DFT results

Si₃₆O₇₅H₆ model of amorphous SiO₂ with a 1:6 OH-to-Si ratio, reaction Si-OH + H2O → Si-OH + H2O of one molecule with one Si-OH bond, at one typical 1.61 Å bond of the attacked SiO4 unit, leaving O attached to 1 H and 1 Si, its other bond at 127° to this one / r2SCAN+rVV10 (remark: this method missed its lab check on reaction energies; the glass is a bond-switching model; an exchange, so it measures only a rearrangement of the glass) / Gibbs free energy of reaction at 25 °C with the byproduct released to the gas phase and each gas at 1 bar: 0.00 eV / Gibbs free energy of reaction at 400 °C with the byproduct released to the gas phase and each gas at 1 bar: 0.00 eV / Gibbs free energy of reaction at 900 °C with the byproduct released to the gas phase and each gas at 1 bar: 0.00 eV
Al₂SiO₅ (amorphous), reaction Al-O + HF → Al-F + H-O of one molecule with one Al-O bond, at one 1.7 Å bond selected for low transition-state and product energies, attacked Al coordinated by 4 O, leaving O by 2 Al, Al–O–Al angle 126° / r2SCAN+rVV10 (remark: this method missed its lab check on reaction energies; a learned potential made the glass; other bonds change too; the search is unsure in glasses with a metal; the molecule falls apart with no barrier; the attacked bond doesn't fully break) / G(products) − G(reactants) at 25 °C with each gas at 1 bar: -1.62 eV / G(products) − G(reactants) at 400 °C with each gas at 1 bar: -1.04 eV / G(products) − G(reactants) at 900 °C with each gas at 1 bar: -0.29 eV
GeO₂ (amorphous), reaction Ge-O + H2 → Ge-H + H-O of one molecule with one Ge-O bond, for one 1.77 Å Ge–O bond chosen for its low-energy transition state, attacked Ge coordinated by 4 O, leaving O by 2 Ge, Ge–O–Ge angle 116° / r2SCAN+rVV10 (remark: this method missed its lab check on reaction energies; a learned potential made the glass; reducing the cations instead may be far more favourable) / G(products) − G(reactants) at 25 °C with each gas at 1 bar: 0.36 eV / G(products) − G(reactants) at 400 °C with each gas at 1 bar: 0.80 eV / G(products) − G(reactants) at 900 °C with each gas at 1 bar: 1.38 eV
hydrogenated amorphous silicon-carbon alloy (a-SiC:H) with 42 at.% H (model composition Si₄₀C₄₄H₆₀), reaction Si-H + HF → Si-F + H2 of one molecule with one Si-H bond, one representative bond, length 1.48 Å, reacting Si center with 1 H and 3 C neighbors, departing H with 1 Si / r2SCAN+rVV10 (remark: this method missed its lab check on reaction energies; the glass is a bond-switching model) / Gibbs free energy of reaction at 25 °C with the byproduct released to the gas phase and each gas at 1 bar: -1.35 eV / Gibbs free energy of reaction at 400 °C with the byproduct released to the gas phase and each gas at 1 bar: -1.26 eV / Gibbs free energy of reaction at 900 °C with the byproduct released to the gas phase and each gas at 1 bar: -1.17 eV
hydrogenated amorphous silicon carbon nitride (SiCN:H) with 39 at.% H (model composition Si₃₆N₂₂C₂₈H₅₄), reaction Si-C + HBr → Si-Br + H-C of one molecule with one Si-C bond, attack at Si with 1 N and 3 C nearest neighbors, breaking a typical 1.91 Å bond to C, which has 4 Si neighbors and bond angles of 99°, 102° and 108° with that bond / r2SCAN+rVV10 (remark: this method missed its lab check on reaction energies; the glass is a bond-switching model; the molecule splits at another bond first) / G(products) − G(reactants) at 25 °C with each gas at 1 bar: 0.98 eV / G(products) − G(reactants) at 400 °C with each gas at 1 bar: 1.57 eV / G(products) − G(reactants) at 900 °C with each gas at 1 bar: 2.33 eV
amorphous BN with sp² bonding, reaction B-N + NH3 → B-NH2 + H-N of one molecule with one B-N bond, one bond selected for low TS and product energies, r = 1.51 Å, CN(attacked B) = 3 N, CN(leaving N) = 3 B, angles to the bond at the leaving atom 105° and 135° / r2SCAN+rVV10 (remark: this method missed its lab check on reaction energies; the glass is a bond-switching model) / G(products) − G(reactants) at 25 °C with each gas at 1 bar: -2.18 eV / G(products) − G(reactants) at 400 °C with each gas at 1 bar: -1.55 eV / G(products) − G(reactants) at 900 °C with each gas at 1 bar: -0.74 eV
amorphous MgSiO3, reaction Mg-O + HF → Mg-F + H-O of one molecule with one Mg-O bond, at one 2.35 Å bond picked as typical, with the attacked Mg bonded to 6 O, and the leaving O to 1 Si and 3 Mg at angles of 79°, 113° and 126° to the bond / r2SCAN+rVV10 (remark: this method missed its lab check on reaction energies; a learned potential made the glass; other bonds change too; the search is unsure in glasses with a metal; the molecule falls apart with no barrier) / G(products) − G(reactants) at 25 °C with each gas at 1 bar: -0.13 eV / G(products) − G(reactants) at 400 °C with each gas at 1 bar: 0.45 eV / G(products) − G(reactants) at 900 °C with each gas at 1 bar: 1.19 eV
fluorine-doped silicate glass (SiOF) with 7 at% F (Si₃₆F₈O₆₈ supercell), reaction Si-F + NH3 → Si-NH2 + HF of one molecule with one Si-F bond, single site chosen for low product energy, bond length: 1.58 Å, attacked Si coordination: 1 F + 3 O, leaving F coordination: 1 Si / r2SCAN+rVV10 (remark: this method missed its lab check on reaction energies; the glass is a bond-switching model) / Gibbs free energy of reaction at 25 °C with the byproduct released to the gas phase and each gas at 1 bar: 0.69 eV / Gibbs free energy of reaction at 400 °C with the byproduct released to the gas phase and each gas at 1 bar: 0.69 eV / Gibbs free energy of reaction at 900 °C with the byproduct released to the gas phase and each gas at 1 bar: 0.66 eV